According to LAK with a full core hole on r²SCAN geometries, an O atom (neighbours Zn at 1.84 Å (which has 3 O), Zn at 1.89 Å (4 O), In at 2.02 Å (5 O); 3.56 Å from the defect) at an O vacancy (charge 0; the missing O was bonded to 1 In and 3 Zn; nearest metals Zn at 1.7 Å, In at 2.4 Å, Zn at 2.4 Å, Zn at 2.7 Å and Zn at 3.0 Å) in amorphous InZnO_x (In/Zn = 1/2) (remark: such values missed their lab check; a learned potential made the glass) has a shift of the onset of the O K-edge absorption (relative to the same atom without the defect) of 0.12 eV and a shift of the centroid of the O K-edge absorption (relative to the same atom without the defect) of 0.05 eV. According to PBEsol on HSE06 geometries, Pd at the Zr position in monoclinic zirconium oxide (space group P2₁/c) (charge -3, spin 1/2, about C1 symmetry, nucleus: Zr with 7 O at 1.96 to 2.31 Å, 3.69 Å from the atom with the most spin) (remark: hardly checked against measurements for such a metal; the isotropic part is numerically unsure by about 3 MHz; the isotropic part lacks core polarization) has an isotropic ⁹¹Zr hyperfine coupling a of -3.96 MHz. According to r²SCAN, H interstitial near the amorphous HfO₂/amorphous In₂O₃ interface (site in a-In₂O₃ at 3.2 Å from interface no. 1, bound to 1 O in the +1 state and to 1 In in the -1 state, Fermi energy at the a-In₂O₃ valence band edge, vs. H₂ molecules) (remark: one site in one model; includes a wider rearrangement of the stack; not checked against measurements) has a formation energy (charge 0) of 3.09 eV. At the HISS level, V_O–Cl complex near the a-HfO₂/a-SiO₂ interface (5.5 Å from interface 1 on the amorphous HfO₂ side) (remark: one site in one model; a lower structure may be missing; not checked against measurements) shows a passivation reaction energy (negative if exothermic) exchanging atoms with Cl2 molecules (Fermi level at mid-gap of amorphous HfO2) of -1.86 eV and a passivation reaction energy (negative if exothermic) from HCl, releasing 1/2 H2 (Fermi level at mid-gap of amorphous HfO2) of -0.84 eV. According to GGA-PBEsol, planar-constrained hexagonal h-AlN with 8.33% of the cations replaced by Mg and 8.33% by Si (in-plane lattice fixed to that of wurtzite (0001) at +3% biaxial strain, one Al₄₀Mg₄Si₄N₄₈ special quasirandom structure) (remark: not checked against measurements) has an energy relative to the wurtzite film of 178.3 meV per formula unit. At the CCSD(T)//ωB97X-D3(BJ) level, the gas-phase dissociative ionization e⁻ + TaFCl4 → TaFCl3 + Cl⁺ + 2 e⁻ (remark: not checked against measurements) shows a thermochemical threshold energy at 0 K of 16.72 eV. According to LAK on r²SCAN geometries, a Zn atom (bonded to 4 O at 1.92 to 2.06 Å) in amorphous Ga-Zn oxide (Ga:Zn = 1:5) (defect-free, quenched sample 7) (remark: such values missed their lab check; a learned potential made the glass) has a quadrupole coupling C_Q of ⁶⁷Zn of -12.8 MHz. According to r²SCAN+rVV10, an I atom (in HfI3; bonded to Hf; accepting an H bond from O; one of 3 alike) of the adsorbed product of the step O-H* + HfI4 → O-HfI3* + HI on hydroxylated alpha-phase Al₂O₃ (0001) with 15.3 × 10¹⁴ bridging OH groups per cm² (adsorbed at a surface density of 0.73 × 10¹⁴ per cm²) (remark: the product may have lower forms) has a bond length I-Hf of 2.80 Å, a hydrogen-bond length from H to its acceptor (accepted from O) of 2.69 Å and a height above the adsorbate-free surface's top heavy atom of 3.1 Å. According to r²SCAN ΔSCF on r²SCAN+rVV10 geometries, an N atom (in a molecule with no bond to the surface; bonded to H, C and Si; one of 2 alike) of intact adsorbed SiH2(NHtBu)2 on β-Si₃N₄(0001) slab terminated by 6.0 NH₂ and 6.0 NH per square nanometer of surface (adsorbed at a surface density of 0.67 × 10¹⁴ per cm²) (remark: not checked against measurements) has a core-level N 1s binding-energy shift (relative to N bonded to H, C and Si in gaseous SiH2(NHtBu)2) of -1.37 eV, an initial-state part of the N 1s shift (relative to N bonded to H, C and Si in gaseous SiH2(NHtBu)2) of -0.43 eV and a final-state (screening) part of the N 1s shift (relative to N bonded to H, C and Si in gaseous SiH2(NHtBu)2) of -0.94 eV. At the r²SCAN-D4//ωB97X-D3(BJ) level, the gas-phase dissociation GeMe3(dmp) → GeMe2(dmp) + CH3 (dmp: 3-dimethylaminopropyl) (remark: not checked against measurements) shows a bond dissociation energy at 0 K of 3.10 eV. At the HSE06 level, the La-N pair (La_Hf–N_O) in ferroelectric orthorhombic hafnium dioxide (energetically preferred configuration in each charge state) (remark: the supercell may bias an open shell's anisotropy; not checked against measurements) shows a lowest principal value of the elastic dipole (positive if it expands the crystal) (charge +1, Fermi level at the valence band top) of 17.1 eV, a middle principal value of the elastic dipole (positive if it expands the crystal) (charge +1, Fermi level at the valence band top) of 22.2 eV and a highest principal value of the elastic dipole (positive if it expands the crystal) (charge +1, Fermi level at the valence band top) of 26.1 eV. According to HISS, Ti at the W position in 2H-tungsten disulphide (total magnetization (μB): 0 for q = 0, 1 for q = -1) (remark: such barriers missed their lab check, and real ones can be far lower) has a classical capture barrier from the configuration-coordinate curves (hole capture at charge -1) of 0.37 eV and a Marcus capture barrier (hole capture at charge -1) of 0.25 eV. At the HSE06 ΔSCF on r²SCAN+rVV10 geometries level, an O atom (in C3H7O; bonded to C, and to Si of the surface) of reacted acetone (turned into C3H7O (with H from the slab, on Si)) on fully H-covered Si(111) (one terminal H per top Si) (adsorbed at a surface density of 0.87 × 10¹⁴ per cm²) (remark: other products may be lower) shows a core-level O 1s binding energy (from the vacuum level of the adsorbate-free surface, calibrated to one measured line) of 536.04 eV. According to rev-vdW-DF2, the reaction IrCp(CO)2* + O* → Ir(cyclo[CCHCHCHCH])(CO)2* + OH* on Ir(211) precovered with 7.7 O per nm² (1.82 nm² cell) (remark: this method missed its lab check on clean surfaces' barriers; an adsorbed state may be short-lived) has an activation barrier from the separately adsorbed reactants of 1.18 eV. According to r²SCAN+rVV10, the reaction Si-O + CH3OH → Si-OCH3 + H-O of one molecule with one Si-O bond in Zn₂SiO₄ (amorphous) (for a representative 1.65 Å bond between the Si under attack (bound to 4 O) and the leaving-group O (bound to 1 Si and 2 Zn, at 90° and 161° to the bond)) (remark: a learned potential made the glass; other bonds change too; the attacked bond doesn't fully break; includes a lasting rearrangement of the glass) has a zero-point correction to the transition-state energy (relative to the free gas and the empty glass) of 0.02 eV and a zero-point correction to the reaction energy (from the free gas and the empty glass) of 0.12 eV. At the RPBE level, Σ5 (310)[001] symmetric tilt grain boundary of Cu3Au-type Al₃Sc with substitutional W on Al sites (boundary loaded with 0.95 solute atoms per nm²) (remark: not checked against measurements) shows a segregation energy from the same sort of site in bulk Al3Sc (negative if bound) (most stable site) of -1.32 eV.